Calculated properties

HISS predicts that intermetallic CoPt₇ (Fm-3m, #225) (under biaxial strain of -2% in the (001) plane) (remark: doubtful) has a total magnetic moment per atom of 0.6 μB per atom.
rMS-RPBEl gives intermetallic LaOsAl₄ (Pmma, #51) an electronic density of states near the Fermi level (within about 0.4 eV) of 0.404 states/eV per atom.